First-principles data

amorphous HfO<sub>2</sub> with 6.7 OH groups/nm², surface Hf atom (bonded to 6 O, and to Cl of the adsorbate; 3.1 Å below the adsorbate-free surface's top heavy atom) beside the adsorbed product of the step O-H* + ZrCl4 → O-ZrCl3* + HCl, coverage 0.84 per nm² by PBEsol ΔSCF on r2SCAN+rVV10 geometries (remark: its lab check passed, but had no case like this; one small patch, and a learned potential made the glass; the product may have lower forms; less sure for a transition metal in a compound) => Hf 4f7/2 binding energy shift relative to the substrate peak 0.48 eV